First-principles data

[DD-PBE0 on HSE06 geometries] alpha-quartz GeO2 in P3121, vacancy of Ge next to interstitial H, charge 0, spin 1/2, about C1 symmetry, nucleus: Ge with 4 O at 1.73 to 1.78 Å, 1.78 Å from the atom with the most spin (remark: the isotropic part lacks core polarization): isotropic ⁷³Ge hyperfine coupling a = 24.9 MHz, axial ⁷³Ge hyperfine coupling b (A∥ = a + 2b) = 0.56 MHz
[DD-PBE0 on HSE06 geometries] Ge, bismuth–vacancy pair (Bi_Ge–V_Ge), at the measured lattice, charge 0, spin 1/2, about Cs symmetry, nucleus: Ge with 4 Ge at 2.45 to 2.48 Å, 4.2 Å from the atom with the most spin, mean of 2 alike (remark: probably depends on the cell's size; sensitive to the k-mesh; rough, as it's sensitive to the k-mesh; the isotropic part lacks core polarization): isotropic ⁷³Ge hyperfine coupling a = -2.82 MHz, axial ⁷³Ge hyperfine coupling b (A∥ = a + 2b) = -1.23 MHz
[DD-PBE0 on HSE06 geometries] zinc blende Si0.5Ge0.5, yttrium-on-silicon substitution (Y_Si), an ordered alloy, charge 0, spin 1/2, about Cs symmetry, nucleus: Ge with 4 Si at 2.40 to 2.42 Å, 3.24 Å from the atom with the most spin (remark: sensitive to the k-mesh; rough, as it's sensitive to the k-mesh; the isotropic part lacks core polarization): isotropic ⁷³Ge hyperfine coupling a = -9.41 MHz, axial ⁷³Ge hyperfine coupling b (A∥ = a + 2b) = -0.83 MHz